compound	symmetry	functional	result
SnSb4As3	Pm	r²SCAN	rms Fermi velocity 7.81 10⁵ m/s
iridium silicide (Ir3Si4)	Pnma	r²SCAN	rms Fermi velocity 7.62 10⁵ m/s; ωp (E ∥ a) 2.24 eV; plasma frequency along the b axis 4.70 eV; c-axis plasma energy ħω_p 2.68 eV
ScCoSb	F-43m	r²SCAN	rms Fermi velocity 2.56 10⁵ m/s; ωp (E ∥ a) 3.05 eV; plasma frequency along the b axis 3.05 eV; c-axis plasma energy ħω_p 3.05 eV
AgAl3 intermetallic	Pm-3m	r²SCAN	rms Fermi velocity 14.97 10⁵ m/s; ωp (E ∥ a) 10.51 eV; plasma frequency along the b axis 10.51 eV; c-axis plasma energy ħω_p 10.51 eV
HfZrN2	R-3m	r²SCAN	rms Fermi velocity 9.39 10⁵ m/s; ωp (E ∥ a) 8.14 eV; plasma frequency along the b axis 8.14 eV; c-axis plasma energy ħω_p 7.08 eV
TiNbS3	R-3	r²SCAN	rms Fermi velocity 2.37 10⁵ m/s; ωp (E ∥ a) 2.26 eV; plasma frequency along the b axis 2.26 eV; c-axis plasma energy ħω_p 1.59 eV
PbP	Pmma	r²SCAN	rms Fermi velocity 11.26 10⁵ m/s; ωp (E ∥ a) 6.10 eV; plasma frequency along the b axis 5.35 eV; c-axis plasma energy ħω_p 4.79 eV
ScMoN2	P63/mmc	r²SCAN	rms Fermi velocity 3.08 10⁵ m/s; ωp (E ∥ a) 4.38 eV; plasma frequency along the b axis 4.38 eV; c-axis plasma energy ħω_p 3.90 eV; plasma frequency anisotropy ωp,max/ωp,min 1.12
Bi3Se4	R-3m	r²SCAN	rms Fermi velocity 5.65 10⁵ m/s; ωp (E ∥ a) 3.67 eV; plasma frequency along the b axis 3.67 eV; c-axis plasma energy ħω_p 2.18 eV
TiNiZn2 intermetallic	Fm-3m	r²SCAN	rms Fermi velocity 3.10 10⁵ m/s; ωp (E ∥ a) 3.07 eV; plasma frequency along the b axis 3.07 eV; c-axis plasma energy ħω_p 3.07 eV
bismuth indium oxide (Bi5In2O12)	C2/m	r²SCAN	rms Fermi velocity 1.77 10⁵ m/s; ωp (E ∥ a) 0.91 eV; plasma frequency along the b axis 2.14 eV; c-axis plasma energy ħω_p 0.47 eV
AlS2	R3m	r²SCAN	rms Fermi velocity 5.07 10⁵ m/s; ωp (E ∥ a) 2.31 eV; plasma frequency along the b axis 2.31 eV; c-axis plasma energy ħω_p 7.00 eV
beta1-Cu3Al	Fm-3m	r²SCAN	rms Fermi velocity 12.46 10⁵ m/s; ωp (E ∥ a) 9.25 eV; plasma frequency along the b axis 9.25 eV; c-axis plasma energy ħω_p 9.25 eV
AuBe2	Fd-3m	r²SCAN	rms Fermi velocity 11.58 10⁵ m/s; ωp (E ∥ a) 6.24 eV; plasma frequency along the b axis 6.24 eV; c-axis plasma energy ħω_p 6.24 eV
Cu3Sn	P63/mmc	r²SCAN	rms Fermi velocity 10.56 10⁵ m/s; ωp (E ∥ a) 7.05 eV; plasma frequency along the b axis 7.05 eV; c-axis plasma energy ħω_p 7.19 eV
titanium tin oxide (Ti6Sn2O)	P-3m1	r²SCAN	rms Fermi velocity 1.85 10⁵ m/s; ωp (E ∥ a) 1.78 eV; plasma frequency along the b axis 1.78 eV; c-axis plasma energy ħω_p 2.40 eV
V2ZnC MAX phase	-	r²SCAN	rms Fermi velocity 2.31 10⁵ m/s
Ti6CuAg2	I4/mmm	r²SCAN	rms Fermi velocity 3.22 10⁵ m/s; ωp (E ∥ a) 3.22 eV; plasma frequency along the b axis 3.22 eV; c-axis plasma energy ħω_p 2.22 eV
Pt2Ag4Ga intermetallic	I4/mmm	r²SCAN	rms Fermi velocity 12.43 10⁵ m/s; ωp (E ∥ a) 7.32 eV; plasma frequency along the b axis 7.32 eV; c-axis plasma energy ħω_p 7.64 eV
purple plague (gold dialuminide)	Fm-3m	r²SCAN	rms Fermi velocity 11.93 10⁵ m/s; ωp (E ∥ a) 7.77 eV; plasma frequency along the b axis 7.77 eV; c-axis plasma energy ħω_p 7.77 eV
magnesium tin nitride (Mg2SnN)	P6_3/mmc	r²SCAN	rms Fermi velocity 9.80 10⁵ m/s; ωp (E ∥ a) 7.37 eV; plasma frequency along the b axis 7.37 eV; c-axis plasma energy ħω_p 1.88 eV
BiGe3O8	Immm	r²SCAN	rms Fermi velocity 3.76 10⁵ m/s; ωp (E ∥ a) 3.59 eV; plasma frequency along the b axis 1.09 eV; c-axis plasma energy ħω_p 2.10 eV
nickel ditelluride	Pnma	r²SCAN	rms Fermi velocity 5.11 10⁵ m/s; ωp (E ∥ a) 4.07 eV; plasma frequency along the b axis 3.74 eV; c-axis plasma energy ħω_p 3.68 eV
Sc3HfN4	P63/mmc	r²SCAN	rms Fermi velocity 4.46 10⁵ m/s; ωp (E ∥ a) 2.99 eV; plasma frequency along the b axis 2.99 eV; c-axis plasma energy ħω_p 1.70 eV
cobalt ditelluride	Pnma	r²SCAN	rms Fermi velocity 2.82 10⁵ m/s; ωp (E ∥ a) 2.85 eV; plasma frequency along the b axis 2.19 eV; c-axis plasma energy ħω_p 1.54 eV